a-GaZnO (Ga:Zn = 1:2), H atom (neighbours Ga at 1.60 Å (which has 3 O); nearest O at 2.73 and 2.73 Å) at an O vacancy holding one H (charge 0; as H on metal; the missing O was bonded to 3 Ga; nearest metals Ga at 1.7 Å, Ga at 1.9 Å, Ga at 2.3 Å, Zn at 3.4 Å and Zn at 3.7 Å)
functional: HSE06 on r2SCAN geometries
remark: not checked against measurements; a learned potential made the glass; it may ionize in a larger cell; this form is never the stable one in HSE06
isotropic ¹H hyperfine coupling: 84 MHz
principal ¹H hyperfine value (smallest in size): 77.0 MHz
principal ¹H hyperfine value (middle in size): 79.0 MHz
principal ¹H hyperfine value (largest in size): 95.0 MHz

H interstitial near the interfaces of a Hf0.5Zr0.5O2/SiO2/Si(001) gate stack, 1.7 Å into amorphous SiO2 from interface 2 = first SiO2/Hf0.5Zr0.5O2 boundary, +1 state bonded to 1 O, -1 state bonded to 2 Hf
functional: TASK
remark: one site in one model; its depth differs with its charge; the same calculation in HSE06 missed its lab check
effective correlation energy U (charge 0): -5.11 eV

α-Al2O3, Si–Hf complex (Si_Al–Hf_Al), charge -1, spin 1/2, about C3 symmetry, nucleus: O with 3 Al at 1.85 to 1.95 Å and 1 Si at 1.87 Å, 1.87 Å from the atom with the most spin, mean of 3 alike
functional: r2SCAN on HSE06 geometries
remark: this charge is never the stable one; in a test radical the isotropic part was over 25% off the all-electron value
isotropic ¹⁷O hyperfine coupling a: -97.9 MHz
axial ¹⁷O hyperfine coupling b (A∥ = a + 2b): -12.7 MHz

zircon (ZrSiO4), H–La complex (H_i–La_Zr), in the q = 0 charge state
functional: DFT (r2SCAN)
Bader charge of O (one atom 3.1 Å from the defect's centre): -1.50 e
Bader charge of O (one atom 3.2 Å from the defect's centre): -1.49 e
Bader charge of O (one atom 3.3 Å from the defect's centre): -1.50 e
Bader charge of O (one atom 3.4 Å from the defect's centre): -1.49 e
Bader charge of O (one atom 3.6 Å from the defect's centre): -1.49 e
Bader charge of O (one atom 3.8 Å from the defect's centre): -1.50 e

a-InGaO (In:Ga = 1:5), O atom (neighbours Ga at 1.81 Å (which has 4 O), Ga at 1.92 Å (3 O), In at 2.12 Å (5 O); 2.17 Å from the defect) at an O vacancy (charge 0; the missing O was bonded to 4 Ga; nearest metals Ga at 1.3 Å, Ga at 1.6 Å, Ga at 2.3 Å, Ga at 2.3 Å and Ga at 3.4 Å)
functional: r2SCAN with a full core hole
remark: such values missed their lab check; a learned potential made the glass
shift of the onset of the O K-edge absorption (relative to the same atom without the defect): -0.05 eV
shift of the centroid of the O K-edge absorption (relative to the same atom without the defect): -0.65 eV

4H-SiC (P63mc, hexagonal), P–B complex (P_Si–B_C), 4H polytype, charge +1, spin 1/2, on the quasi-cubic site of C and the quasi-cubic site of Si, about C1 symmetry, nucleus: Si with 3 C at 1.87 to 1.90 Å and 1 B at 2.02 Å, 2.02 Å from the atom with the most spin
functional: DD-PBE0 on HSE06 geometries
remark: the isotropic part lacks core polarization
isotropic ²⁹Si hyperfine coupling a: -3.28 MHz
axial ²⁹Si hyperfine coupling b (A∥ = a + 2b): -14.3 MHz

gaseous IrCl2, name: iridium dichloride
functional: binary-encounter-Bethe (BEB) theory on G0W0 levels//ωB97X-D3(BJ)
remark: not checked against measurements
electron-impact ionization rate coefficient (Maxwellian electrons, kT = 2 eV): 2.9e-16 m³/s
electron-impact ionization rate coefficient (Maxwellian electrons, kT = 3 eV): 2.6e-15 m³/s
electron-impact ionization rate coefficient (Maxwellian electrons, kT = 5 eV): 1.8e-14 m³/s
electron-impact ionization rate coefficient (Maxwellian electrons, kT = 10 eV): 9.2e-14 m³/s

bare CoSi2(111), ending in a Si-Co-Si trilayer, ordered monolayer of the thiol C8H18S (R-SH → RS* + ½ H2, R = octyl)
functional: BEEF-vdW on rev-vdW-DF2 geometries
remark: not checked against measurements; a small difference, which magnifies errors
reaction energy per added molecule (on going from 3.28 to 4.10 per nm², negative if favourable): -1.1 eV
reaction energy per added molecule (on going from 4.10 to 5.47 per nm², negative if favourable): 2.3 eV

gaseous SnMe3(NHtBu), name: (tert-butylamido)trimethyltin
functional: binary-encounter-Bethe (BEB) theory on G0W0 levels//ωB97X-D3(BJ)
remark: not checked against measurements
electron energy at the peak of the ionization cross section: 70 eV

HfZrO4 (Pc, monoclinic), Ta–Al complex (Ta_Hf–Al_Hf), polar orthorhombic phase, Hf and Zr in alternate (001) planes, charge -1, spin 1/2, about C1 symmetry, nucleus: Ta with 7 O at 1.97 to 2.34 Å, part of the defect and with the most spin
functional: hybrid DFT (HSE06)
remark: transition-metal guests' couplings missed their lab check; the orbital term is left out, and may be large; the isotropic part lacks core polarization; in a test radical the isotropic part was over 25% off the all-electron value
axial ¹⁸¹Ta hyperfine coupling b (A∥ = a + 2b): -75.8 MHz

amorphous In-Ga-Zn-O (In:Ga:Zn = 2:3:1), Zn atom (bonded to 4 O; 3.63 Å from the defect) at interstitial H (charge -1; as H on metal; nearest metals Ga at 1.7 Å, Zn at 1.7 Å, Ga at 2.5 Å, In at 3.5 Å and In at 3.6 Å)
functional: DFT (r2SCAN)
remark: not checked against measurements; a learned potential made the glass; usually not the lowest form at this charge; includes a lasting rearrangement of the glass; without the cell's charged background, about 0.2 eV higher per unit of positive charge; with the core hole its sign may differ
initial-state Zn 1s binding-energy shift (relative to its element's mean in the defect-free film): -0.10 eV
initial-state Zn 1s binding-energy shift (relative to the same atom without the defect): 0.07 eV

a-InZnO (In:Zn = 1:5), O atom (bonded to 2 In and 1 Zn; 3.88 Å from the defect) at interstitial H (charge -1; as H on metal; nearest metals Zn at 1.7 Å, Zn at 1.7 Å, Zn at 2.9 Å, Zn at 3.1 Å and Zn at 3.2 Å)
functional: DFT (r2SCAN)
remark: not checked against measurements; a learned potential made the glass; usually not the lowest form at this charge; without the cell's charged background, about 0.2 eV higher per unit of positive charge; with the core hole its sign may differ
initial-state O 1s binding-energy shift (relative to its element's mean in the defect-free film): -0.36 eV
initial-state O 1s binding-energy shift (relative to the same atom without the defect): -0.08 eV